DFT results

beta-MnTe2O5
functional: r²SCAN+U
highest phonon frequency: 786 cm-1
mean phonon frequency: 313 cm-1
Debye temperature of the mean phonon frequency: 600 K
widest phonon gap: 59 cm-1
zero point energy: 58.2 meV/atom
isochoric specific heat at 298 K: 0.410 J/(g K)

Zr4Pd2N (space group Fd-3m, no. 227)
functional: r2SCAN meta-GGA
highest phonon frequency: 466 cm-1
mean phonon frequency: 188 cm-1
Debye temperature of the mean phonon frequency: 360 K
widest phonon gap: 156 cm-1
zero point energy: 34.9 meV/atom
isochoric specific heat at 298 K: 0.271 J/(g K)

ordered Sn0.5Ge0.5Te (space group R3m, no. 160)
functional: r²SCAN+rVV10
remark: may be too low, without LO-TO splitting
highest phonon frequency: 186 cm-1

K2C3O3N3H (space group Cmcm)
functional: r2SCAN meta-GGA
highest phonon frequency: 3387 cm-1
highest longitudinal phonon frequency at gamma: 3387 cm-1
mean phonon frequency: 712 cm-1
Debye temperature of the mean phonon frequency: 1366 K
widest phonon gap: 1672 cm-1
zero point energy: 132.4 meV/atom